| Crystal | Space group | Case | Theory | Remark | Surface energy [J/m²] |
|---|---|---|---|---|---|
| IrCoSi$_{2}$(1 0 0) slab | P2$_{1}$ | 9.2 Å thick layer | LDA | doubtful: it includes the strain energy of another functional's geometry | 2.84 |